| Compound | Case | Method | Remark | Result |
|---|---|---|---|---|
| Si(100)-(2×1):F with one F on each dimer atom | etch step (*Ge)(*Si)SiF2 → the surface without it + SiF2(g) (SiF2 leaving; once the site has reacted with 1 F2; Ge in place of one of the site's Si neighbours), 1.18 nm² cell | HSE06-D3(BJ)//r2SCAN+rVV10 with a ωB97M-V cluster correction | r2SCAN+rVV10 missed its lab check on desorption | reaction energy including product desorption 2.95 eV; energy change on desorption of the gaseous product 0.42 eV |
| the reaction SiHCl2* → SiHCl* + Cl* on Si-terminated HfSi(210) (axes b < c < a) | - | RPBE//rev-vdW-DF2 | not checked against measurements | reaction energy relative to isolated adsorbed species, without coadsorbate interactions -0.41 eV |
| the reaction Ti(CH3)2* + H* → Ti(CH3)* + CH4* on Si-terminated C49-TiSi2(021) (axes a < c < b) | - | optB88-vdW//rev-vdW-DF2 | this method puts whole depositions too far uphill; a bond is so stretched that an adsorbate may be little more than its pieces | reaction energy relative to isolated adsorbed species, without coadsorbate interactions -0.17 eV |
| surface reaction C<sub>2</sub>H<sub>2</sub>(ads) + O(ads) → CHC(ads) + OH(ads) on Ru(10-11) | - | rev-vdW-DF2 | not checked against measurements | reaction energy relative to isolated adsorbed species, without coadsorbate interactions 0.33 eV |